Simulation summary

| Formula | Space group | System | expt. | Method | Remark | Result |
|---|---|---|---|---|---|---|
| Ga5P3Sb2 | Imm2 | - | - | HSE06 | - | computed VBM–CBM gap 0.9 eV |
| IrRh | R-3m | neutral C in an interstitial position, cell size N_atoms = 32 | - | r2SCAN | - | DOS near EF (about ±0.4 eV) 1.100 states/eV per atom |
| PtRh7 | Fm-3m | substitutional Zn on the Pt site, on 1 of 4 sublattice sites | - | HSEsol | - | DOS near EF (about ±0.4 eV) 0.885 states/eV per atom |
| InRhSrZn | R3m | - | - | PET-OMAD-S (machine-learned potential) | - | elastic modulus C44 16.29 GPa; VRH Poisson's ratio 0.339; longitudinal acoustic velocity (polycrystalline average) 3.407 km/s; aggregate shear-wave velocity VS 1.683 km/s; ΘD (elastic) 195.9 K |
| CoIr4Ru4 | - | thin film exposing the (100) face, thickness ≈ 8 Å, indices referred to the ordered cell | - | HSE06 | - | computed VBM–CBM gap 0.0 eV |
| Hg3Te7Zn4 | Cm | substitutional Cd on the Zn site (site 4 of 4), on 1 of 12 sublattice sites | - | LDA | doubtful: it includes the strain energy of another functional's geometry | substitution energy 0.0 eV |
| Mo3Nb2Ta | Pmma | neutral Nb antisite on the Ta site, cell size N_atoms = 24 | - | optB88-vdW | - | DOS near EF (about ±0.4 eV) 0.727 states/eV per atom |
| rhombohedral graphite (C) | R-3m | Ge at a substitutional site, on 1 of 64 sublattice sites | - | r2SCAN+rVV10 | - | a-axis length 2.470 angstrom; cell length c 10.40 angstrom; average bond length at the dopant site (3 nearest neighbors) 1.777 angstrom; ΔV/V (per-atom volumes) 5.564 % |
| Nb3PdS6(11-20) | R-3 | 11.6 Å thick | - | r2SCAN | - | mean distance to the closest neighbouring atom 2.382 angstrom; distance between the top and bottom atomic planes of the slab 11.46 angstrom; shortest interatomic distance 2.289 angstrom |
| rock-salt CrN(001) | - | 18.2 Å thick | - | r2SCAN | not the ground state | work function Φ 3.7 eV |
| MnAu2 | Pnma | - | MnAu2 (tetragonal, I4/mmm): ordered moment 3.04 μB (for Mn, 290 K) | r2SCAN+rVV10 | - | DOS near EF (about ±0.4 eV) 0.387 states/eV per atom; highest spin moment of any atom 4.375 μB |
| C9Ge5Si2 | P1 | substitutional Sn on the Ge site (site 2 of 5), on 1 of 15 sublattice sites | - | r2SCAN+SOC | - | DOS near EF (about ±0.4 eV) 0.146 states/eV per atom |
| CuIr(100) | C2/m | 4.3 Å thick | - | HSE06 | - | computed VBM–CBM gap 0.0 eV |
| FeSn2Zr6 | P-62m | neutral Zr interstitial, 27-atom supercell, elemental reference states | - | PBEsol | - | E_form 3.4 eV |
| HgNa4P2(11-20) | R-3m | 7.5 Å thick | - | PBEsol | - | mean distance to the closest neighbouring atom 2.623 angstrom; distance between the top and bottom atomic planes of the slab 5.137 angstrom; shortest interatomic distance 2.378 angstrom |
| Cu2MnPt(100) | I4/mmm | 5.5 Å thick | - | PET-OMat-S (machine-learned potential) | - | specific surface energy 1.7 J/m2 |